Computed values

DFT-HSE06 run on AgCd2GaS4 (I-42m), S vacancy finished: (2+/0) level relative to the valence band maximum = 1.15 eV, (2+/0) level's depth below the conduction band minimum = 0.95 eV